DFT results

## ZrS3(001) on top of SiC(110) [F-43m]
r2SCAN+rVV10 results
work of separation: 0.79 J/m²
shortest distance across: 1.85 Å
interface dipole: 0.03 eV